Calculated properties

[AM05] ZrCo2Ni4 (space group I4/mmm): magnetization M = 0.52 μ_B/atom
[PBEsol] sodium lithium copper fluoride NaLiCuF6 (space group P312, No. 149), (11-20) slab, 10.1 Å film (remark: doubtful: this method may have relaxed the cell to another structure than the given one): magnetization M = 0.12 μ_B/atom
[r2SCAN] VMn2Al5 (space group I4/mmm), (100) surface, 3.8 Å film: magnetization M = 1.03 μ_B/atom
[rev-vdW-DF2] intermetallic FeIr2Rh (space group Pmm2, No. 25) (remark: not the ground state): magnetization M = 0.53 μ_B/atom
[HSE06] intermetallic RhCoNiAl3 (space group P3m1, No. 156): magnetization M = 0.28 μ_B/atom
[PBEsol] strontium lead vanadium oxide SrPb3V2O8 (space group Amm2, No. 38): magnetization M = 0.12 μ_B/atom
[PBEsol+SOC] MnRuNiGa (space group F-43m), (110) surface, 4.1 Å film: magnetization M = 0.93 μ_B/atom
[PBEsol+SOC] strontium manganese germanide SrMn2Ge2 (space group Fmmm, No. 69) (remark: doubtful: the result may owe much to the strain of another method's geometry): magnetization M = 1.31 μ_B/atom